According to B3LYP, Lu₇Bi₈MnO₃₂ (space group C2, No. 5) has a calculated electronic band gap of 1.4 eV.
At the r2SCANh level, Sr₂AuSb (space group Fm3̄m, No. 225) shows a calculated electronic band gap of 1.1 eV.
According to DFT-HSE06, alpha-iron orthosilicate has a calculated electronic band gap of 3.1 eV.
According to DFT-r2SCAN, BiWSbO6 (space group C2) has a calculated electronic band gap of 2.4 eV.
At the DFT-HSE06 level, thortveitite (scandium disilicate) shows a calculated electronic band gap of 6.4 eV.
According to DFT-HSE06, CaSnTe₂ (space group R3̄m, No. 166) has a calculated electronic band gap of 1.5 eV.
At the DFT-HSE06 level, Cs16IF15 (space group Fm-3m) shows a calculated electronic band gap of 6.6 eV.
According to DFT-HSE06, CsBa3Ga5Se10Cl2 (space group P1) has a calculated electronic band gap of 3.4 eV.
At the DFT-r2SCAN level, epsilon-NiIn (space group P6/mmm, No. 191) shows a calculated electronic band gap of 0.0 eV.
At the r2SCAN+rVV10 level, zinc orthostannate (space group Pbam, No. 55) shows a calculated electronic band gap of 2.0 eV.
According to DFT-HSE06, NaLi₂LaBi₂ (space group P3̄m1, No. 164) has a calculated electronic band gap of 0.5 eV.
At the DFT-HSE06 level, Y₂MgBe₂Si₂O₁₀ (space group P2₁/c, No. 14) shows a calculated electronic band gap of 6.8 eV.
At the r2SCAN+rVV10 level, AgSbTe (space group Pnma, No. 62) (remark: without spin-orbit coupling) shows a calculated electronic band gap of 0.0 eV.
At the DFT-r2SCAN level, LaPdIn4 (space group Cmcm) shows a calculated electronic band gap of 0.0 eV.
According to DFT-HSE06, LuBiS3 (space group R3c) has a calculated electronic band gap of 2.6 eV.
According to DFT-HSE06, stronalsite (Na₂SrAl₄Si₄O₁₆) has a calculated electronic band gap of 6.6 eV.
At the r2SCAN+rVV10 level, TaBSe (space group R3̄m, No. 166) shows a calculated electronic band gap of 0.0 eV.
According to DD-r2SCANH with spin-orbit coupling, Rb2AgAsS4 (space group P-1) has a calculated electronic band gap of 3.5 eV.
At the r2SCAN+U+rVV10 level, Fe₂WO₆ (space group P4₂/mnm, No. 136) shows a calculated electronic band gap of 2.3 eV.
At the r2SCAN+U level, iron(II) titanate (space group Cc, No. 9) shows a calculated electronic band gap of 1.7 eV.
According to DFT-PBEsol, Ti2In3 (space group P4/m) has a calculated electronic band gap of 0.0 eV.
At the DFT-r2SCAN level, BaRh6Si4 (space group P-6m2) shows a calculated electronic band gap of 0.0 eV.
At the DFT-HSE06 level, ordered Rb₀.₇₅K₀.₂₅NbP₂O₈ (space group P1̄, No. 2) shows a calculated electronic band gap of 4.4 eV.
According to DFT-HSE06, RbSr(CO3)F (space group P-6m2) has a calculated electronic band gap of 6.0 eV.
At the DFT-HSE06 level, cadmium pyroantimonate (space group Fd3̄m, No. 227) shows a calculated electronic band gap of 2.3 eV.
At the DFT-HSE06 level, NaAlTe₂ (space group I4̄2d, No. 122) shows a calculated electronic band gap of 3.1 eV.
According to DFT-HSE06, CdSnBr₄ (space group C2/m, No. 12) has a calculated electronic band gap of 3.0 eV.
According to DFT-HSE06, InAl₂As₃ (space group Cc, No. 9) has a calculated electronic band gap of 2.0 eV.
As measured, BaAg2SnS4 (I222) has a band gap of 1.88 eV (orthorhombic, single crystal). At the an optimally tuned hybrid with spin-orbit coupling level, BaAg₂SnS₄ (space group I222, No. 23) shows a calculated electronic band gap of 1.8 eV.
According to DFT-r2SCAN, Sr₂Mg₂Al₁₅ (space group R3̄m, No. 166) has a calculated electronic band gap of 0.0 eV.
According to DFT-HSE06, Ho2Mn2O7 (space group Fd-3m) (remark: 4f levels left out) has a calculated electronic band gap of 2.8 eV.
At the DD-RSH-CAM with spin-orbit coupling level, Ag₂HgSe₂ (space group C2/m, No. 12) shows a calculated electronic band gap of 1.9 eV.